Computed values

DFT-HSE06 run on 4H-carborundum, Pt_{i} defect, most stable geometry for each charge state (remark: it may have changed its form; not checked against measurements) finished: change in formation energy at +2% biaxial strain in the (001) plane (charge 0) = -1340 meV
DFT-HSE06 run on hafnium zirconate (HfZrO4) (space group Pc), F_{O} defect, atomically ordered alloy, global-minimum geometry for each charge state q (remark: it may have changed its form; not checked against measurements) finished: change in formation energy at +2% biaxial strain in the (001) plane (charge -1, Fermi level at the valence band top) = -91 meV
DFT-HSE06 run on alpha-quartz SiO2 (space group P3221), interstitial O next to interstitial O, in its lowest form at each charge (remark: the supercell may bias an open shell's anisotropy; depends on the cell's size; it may have changed its form; not checked against measurements) finished: change in formation energy at +2% biaxial strain in the (001) plane (charge 0) = -290 meV
DFT-HSE06 run on α-gallium mononitride, F_{i}–O_{N} complex, most stable geometry for each charge state (remark: it may have changed its form; not checked against measurements) finished: change in formation energy at +2% biaxial strain in the (001) plane (charge 0) = -206 meV
DFT-HSE06 run on monoclinic hafnium(IV) oxide, F_{i}–Ti_{Hf} complex, most stable geometry for each charge state (remark: the supercell may bias an open shell's anisotropy; it may have changed its form; not checked against measurements) finished: change in formation energy at +2% biaxial strain in the (001) plane (charge -2, Fermi level at the valence band top) = -68 meV
DFT-HSE06 run on HfSiO4 (space group I41/amd), Si on Hf's site, in its lowest form at each charge (remark: the supercell may bias an open shell's anisotropy; it may have changed its form; not checked against measurements) finished: change in formation energy at +2% biaxial strain in the (001) plane (charge -1, Fermi level at the valence band top) = -268 meV
DFT-HSE06 run on beta-gallium sesquioxide, O_{i}–Ti_{Ga} complex, most stable geometry for each charge state (remark: it may have changed its form; not checked against measurements) finished: change in formation energy at +2% biaxial strain in the (001) plane (charge +1, Fermi level at the valence band top) = -175 meV
DFT-HSE06 run on corundum (aluminum(III) oxide), F_{O}–F_{O} complex, most stable geometry for each charge state (remark: it may have changed its form; not checked against measurements) finished: change in formation energy at +2% biaxial strain in the (001) plane (charge -2, Fermi level at the valence band top) = -1419 meV
DFT-HSE06 run on β-Si3N4 (space group P63/m), O on N's site next to interstitial O, in its lowest form at each charge (remark: it may have changed its form; not checked against measurements) finished: change in formation energy at +2% biaxial strain in the (001) plane (charge -1, Fermi level at the valence band top) = -403 meV